Computed values

LAK on r2SCAN geometries predicts that a Zn atom (bonded to 4 O at 1.96 to 1.99 Å) in amorphous oxide of Ga and Zn in the atomic ratio 1:1 (pristine, quenched model 4) (remark: such values missed their lab check; a learned potential made the glass) has a zinc-67 quadrupolar coupling C_Q of -8.1 MHz.

HSE06 on r2SCAN geometries predicts that a Zn atom (with a share of the trapped electrons; neighbours O at 1.94, 2.03 and 2.03 Å; nearest metal Zn at 2.47 Å; 1.72 Å from the defect) at an O vacancy (charge 0; the missing O was bonded to 5 Zn; nearest metals Zn at 1.7 Å, Zn at 1.8 Å, Zn at 2.0 Å, Zn at 2.1 Å and Zn at 2.5 Å) in amorphous In-Zn oxide (In:Zn = 1:2) (remark: such values missed their lab check; a learned potential made the glass; it may ionize in a larger cell) has a zinc-67 quadrupolar coupling C_Q of -12.7 MHz and an asymmetry ηQ of the quadrupole coupling tensor of 0.78.

LAK on r2SCAN geometries predicts that a Zn atom (bonded to 4 O; to 5 O without the defect; 2.36 Å from the defect) at an O vacancy (charge +2; the missing O was bonded to 3 In and 1 Zn; nearest metals In at 2.2 Å, Zn at 2.4 Å, In at 2.4 Å, In at 2.5 Å and Zn at 2.8 Å) in amorphous indium gallium zinc oxide with an atomic ratio of In:Ga:Zn = 2:1:3 (remark: such values missed their lab check; a learned potential made the glass) has a zinc-67 quadrupolar coupling C_Q of -19.9 MHz.

LAK on r2SCAN geometries predicts that a Zn atom (bonded to 4 O; 3.91 Å from the defect) (the lower in coupling of 2 such) at an O vacancy holding two H (charge +2; as one H on metal and a hydroxyl; the missing O was bonded to 4 Zn; nearest metals Zn at 1.9 Å, Zn at 2.0 Å, Zn at 2.4 Å, Zn at 2.7 Å and Zn at 3.5 Å) in amorphous oxide of Ga and Zn in the atomic ratio 1:5 (remark: such values missed their lab check; a learned potential made the glass) has a zinc-67 quadrupolar coupling C_Q of -8.1 MHz.

r2SCAN with semicore states predicts that a Zn atom (bonded to 4 O at 1.93 to 1.96 Å) in amorphous Ga-Zn oxide (Ga:Zn = 1:2) (defect-free, quenched sample 7) (remark: such values missed their lab check; a learned potential made the glass) has a zinc-67 quadrupolar coupling C_Q of 8.6 MHz.